Calculated properties

DFT-HSE06 run on BaRh2Zn in R3m, (11-20) surface, 10.9 Å film finished: work function = 3.12 eV
DFT-r2SCAN run on CoNb in P6₃/mmc, hexagonal, neutral Nb vacancy (V_Nb) (6-fold site), in the niobium-rich limit, using a cell of 36 atoms finished: formation energy = 2.79 eV
DFT-HSE06 run on CaCl2-type platinic oxide, neutral Pt vacancy (V_Pt), 24-atom simulation cell finished: net spin moment of the cell = 4 μB, largest spin moment on one atom = 0.590 μB
HISS run on Bi₂ZnF₈(010) in C2/m, monoclinic, 3.7 Å thin film finished: calculated smallest direct gap = 6.107 eV
DFT-HSE06 run on AgYS₂ in P3m1, trigonal, substitutional Cd on the Ag site (Cd_Ag), 1/9 substitution (remark: doubtful: it includes the strain energy of another functional's geometry) finished: substitution energy = 1.25 eV
vdW-DF-C09 run on BiSn₅Se₆(010) in C2/m, monoclinic, 6.2 Å thin film (remark: doubtful) finished: density of states within about 0.2 eV of the Fermi level = 0.259 states/eV per atom
r2SCAN+rVV10 run on AlGaNiO₄ in Imma, orthorhombic, neutral Ga-on-Ni antisite (Ga_Ni), 28-atom simulation cell (remark: not the ground state; doubtful: the moment doesn't fit the electron count, so bands are partly filled on this k-mesh) finished: net spin moment of the cell = 5.292 μB, largest spin moment on one atom = 1.562 μB
DFT-PBEsol run on NiIr₂La₂(100) in Immm, orthorhombic, 4.3 Å thin film finished: density of states within about 0.2 eV of the Fermi level = 0.937 states/eV per atom
r2SCAN+SOC run on Zn₂IrTa(110) in F4̄3m, cubic, 10.9 Å thin film finished: calculated band gap = 0.00 eV
DFT-PBEsol run on CoScGe, (101̄0) slab, thickness: approx. 11 Å, indexing: ordered cell, substitution: Hf for outermost Sc finished: mean distance to the nearest neighbour = 2.511 Å, height between the outermost atoms = 9.752 Å, distance from a replaced site to the nearest atom of the rest of the film = 2.596 Å
DFT-r2SCAN run on LaAu2Ge2 in I4/mmm, Ni substituting for Au, 1 in 10 finished: density of states within about 0.4 eV of the Fermi level = 0.309 states/eV per atom
PET-OMat-S (machine-learned potential) run on In₄TaTi₅ in P4/mmm, tetragonal finished: bulk modulus = 97 GPa
DFT-r2SCAN run on AlFeGe in I4mm, tetragonal, substitutional Sn on the Ge site (Sn_Ge), 1/9 substitution finished: lattice constant a = 3.179 Å, lattice constant c = 7.879 Å, mean distance from the doped site to its 10 nearest neighbours = 2.667 Å, change in volume per atom = 2.232 %
r2SCAN+D3(BJ) run on ordered Zr₁.₅Ti₁.₅TaSi₄ in Pm, monoclinic, neutral Ta vacancy (V_Ta) (site 2 of 2), 32-atom simulation cell finished: density of states within about 0.4 eV of the Fermi level = 0.385 states/eV per atom
DFT-HSE06 run on SnIn₄Mg₄ in I4/mmm, tetragonal, neutral In-on-Mg antisite (In_Mg), 27-atom simulation cell finished: density of states within about 0.4 eV of the Fermi level = 0.356 states/eV per atom
DFT-r2SCAN run on Pd₂V in C2/m, monoclinic finished: lattice constant a = 4.651 Å, lattice constant b = 8.253 Å, lattice constant c = 2.719 Å, density = 10.35 g/cm³, mean distance to the nearest neighbour = 2.680 Å, mean distance from V to its 12 nearest neighbours = 2.707 Å
PBEsol+SOC run on Rh₂NdB₂C(100) in I4/mmm, tetragonal, 3.8 Å thin film finished: magnetic moment = 0.51 μB/atom
DFT-PBEsol run on Ni₂Mn₃(001) in P4/mmm, tetragonal, 7.6 Å thin film (remark: doubtful) finished: density of states within about 0.2 eV of the Fermi level = 1.087 states/eV per atom, spin polarisation near the Fermi level = 21.70 %, largest spin moment on one atom = 2.683 μB
PET-OMat-S (machine-learned potential) run on Ni₂PtCo₃ in I4₁/amd, tetragonal finished: formation energy = -0.03 eV/atom
DFT-r2SCAN run on ordered Hg₀.₂Zn₀.₈S₀.₂Te₀.₈ in Cm, monoclinic finished: lattice constant a = 7.443 Å, lattice constant b = 21.34 Å, lattice constant c = 4.304 Å
HISS run on Sc₄B₇C in P6/mmm, hexagonal, pair in the far arrangement finished: density of states within about 0.4 eV of the Fermi level = 0.208 states/eV per atom
DFT-HSE06 run on CoSb₂F₁₂ (cobalt(II) hexafluoroantimonate) in P1̄, triclinic, 2D sheet, 1 layer thick finished: largest spin moment on one atom = 2.746 μB
DFT-r2SCAN run on Ta₂O₅ (ditantalum pentoxide) in Pbam, orthorhombic, neutral O vacancy (V_O) (site 1 of 3), in the oxygen-rich limit, using a cell of 28 atoms finished: formation energy = 6.26 eV
DFT-HSE06 run on Ga₃InCu(010) in P2₁/m, monoclinic, 3.9 Å thin film (remark: doubtful) finished: work function = 4.24 eV